According to DD-r2SCANH with spin-orbit coupling, orthorhombic BaH6PtSr in Pcca has a DD-r2SCANH minimum direct gap minus fundamental gap of 0.00 eV. According to DD-r2SCANH with spin-orbit coupling, RbLiWO4 in Cc has a DD-r2SCANH minimum direct gap minus fundamental gap of 0.00 eV. According to DD-r2SCANH, monoclinic lithium metaphosphate in C2/c has a DD-r2SCANH minimum direct gap minus fundamental gap of 0.07 eV. At the DD-r2SCANH with spin-orbit coupling level, hexagonal AcCl6La in P-6 shows a DD-r2SCANH minimum direct gap minus fundamental gap of 0.00 eV. According to DD-r2SCANH with spin-orbit coupling, Ca2SnO4 in Pbam has a DD-r2SCANH minimum direct gap minus fundamental gap of 0.11 eV. At the DD-r2SCANH with spin-orbit coupling level, cubic B4Hf3O12 in I432 shows a DD-r2SCANH minimum direct gap minus fundamental gap of 0.00 eV. According to DD-r2SCANH with spin-orbit coupling, chalcopyrite copper aluminum selenide in I-42d has a DD-r2SCANH minimum direct gap minus fundamental gap of 0.00 eV. According to DD-r2SCANH with spin-orbit coupling, rhombohedral barium fluosilicate in R-3m has a DD-r2SCANH minimum direct gap minus fundamental gap of 0.00 eV. According to DD-r2SCANH with spin-orbit coupling, monoclinic dilithium hexafluorozirconate in C2/c has a DD-r2SCANH minimum direct gap minus fundamental gap of 0.00 eV. At the DD-r2SCANH level, orthorhombic dilithium metasilicate in C2221 shows a DD-r2SCANH minimum direct gap minus fundamental gap of 0.21 eV. According to DD-r2SCANH, tetragonal BLiMgN2 in I-4m2 has a DD-r2SCANH minimum direct gap minus fundamental gap of 0.89 eV. At the DD-r2SCANH with spin-orbit coupling level, rhombohedral Cu3H6Ir in R-3m shows a DD-r2SCANH minimum direct gap minus fundamental gap of 0.95 eV.